orthorhombic BaCu₂TiS₄ (I222, orthorhombic) by HSE → theoretical lowest direct bandgap 1.70 eV, theoretical band gap with SOC 1.70 eV
monoclinic NiF₃ (C2/m, monoclinic) by r2SCAN+U+rVV10 shifted to the HSE06 gap → zero-frequency electronic refractive index 1.74, high-frequency dielectric constant 3.03, refractive index at 589 nm 1.80, static electronic birefringence 0.324, birefringence Δn at 589 nm 0.373, reciprocal dispersive power 17
monoclinic NaLaBr₄ (P2/c, monoclinic) by r2SCAN+rVV10 → La 5d orbital occupancy per atom 1.6, La 4f orbital occupancy per atom 0.2, centre of gravity of the occupied La 4f states with respect to the top of the valence band -0.88 eV, Br 4p orbital occupancy per atom 5.5, centre of gravity of the occupied Br 4p states with respect to the top of the valence band -1.17 eV
BaIn4Se7 (Pmn21) by HSE → theoretical bandgap 2.07 eV